* Sc20Zr7N26 [R3m]: DFT-r2SCAN shear modulus G 167 GPa, E-modulus 399 GPa
* TcRu5B12 [P-62m]: DFT-PBEsol shear modulus G 211 GPa, E-modulus 519 GPa
* ZrZn₃ [P6₃/mmc, #194]: DFT-PBEsol shear modulus G 45 GPa, E-modulus 119 GPa
* ordered Ga₀.₂₅Al₀.₇₅N [Pmn2₁, #31]: DFT-r2SCAN shear modulus G 128 GPa, E-modulus 318 GPa
* V₂O₅ (vanadium pentoxide) [Pnma, #62]: r2SCAN+D4 shear modulus G 34.2 GPa, E-modulus 82.8 GPa
* KAgTa₂Si₄O₁₄ [P2₁, #4]: DFT-r2SCAN shear modulus G 53 GPa, E-modulus 133 GPa
* WAlB (tungsten aluminum boride) [Cmcm, #63]: DFT-r2SCAN shear modulus G 160 GPa, E-modulus 395 GPa
* SrFeP2O7 [P21/c]: r2SCAN+U shear modulus G 39 GPa, E-modulus 98 GPa
* Ru₂B₃ [P6₃/mmc, #194]: DFT-r2SCAN shear modulus G 190 GPa, E-modulus 475 GPa
* Ni₁₇O₂₄ [P2/m, #10]: r2SCAN+U shear modulus G 71 GPa, E-modulus 179 GPa
* NaRuO3 [Cmcm]: DFT-r2SCAN shear modulus G 55 GPa, E-modulus 139 GPa
* Ni₃PtZn₄ [P4/mmm, #123]: DFT-r2SCAN shear modulus G 67 GPa, E-modulus 179 GPa
* ZrSnGe₂Se₆ [P312, #149]: r2SCAN+rVV10 shear modulus G 15 GPa, E-modulus 38 GPa
* ErWB₄ [Pbam, #55]: DFT-r2SCAN shear modulus G 208 GPa, E-modulus 483 GPa
* ScGeTe3 [R-3]: DFT-r2SCAN shear modulus G 13 GPa, E-modulus 31 GPa
* LiCd5As3Se [Ibca]: r2SCAN+rVV10 shear modulus G 18 GPa, E-modulus 49 GPa